Q: What does vdW-DF2 give for titanium substituting for vanadium (Ti<sub>V</sub>) (site 2 of 3) in monoclinic V<sub>2</sub>Se<sub>3</sub> [Cm] (1 in 12) (remark: doubtful: the moment doesn't fit the electron count, so bands are partly filled on this k-mesh)?
A: The total spin moment m<sub>s</sub> of the cell is 22.6 μB and the maximum local spin moment is 2.207 μB.

Task: estimate the PBEsol result for molybdenum substituting for cadmium (Mo<sub>Cd</sub>) in tetragonal In<sub>2</sub>CdO<sub>4</sub> [I4<sub>1</sub>/amd] (1 in 4) (remark: doubtful: the moment doesn't fit the electron count, so bands are partly filled on this k-mesh).
Answer: total spin moment m<sub>s</sub> of the cell 2.111 μB and maximum local spin moment 1.096 μB

Q: What does r2SCAN give for antimony substituting for sulfur (Sb<sub>S</sub>) (site 3 of 3) in trigonal Mo<sub>2</sub>W<sub>2</sub>S<sub>3</sub>Te<sub>5</sub> [P3m1] (1 in 12) (remark: doubtful: the moment doesn't fit the electron count, so bands are partly filled on this k-mesh)?
A: The total spin moment m<sub>s</sub> of the cell is 0.779 μB and the maximum local spin moment is 0.086 μB.

Task: estimate the PBEsol result for lead substituting for copper (Pb<sub>Cu</sub>) in monoclinic GaCrCu<sub>2</sub>O<sub>4</sub> [C2/m] (1 in 8) (remark: doubtful).
Answer: total spin moment m<sub>s</sub> of the cell 0.001 μB and maximum local spin moment 2.404 μB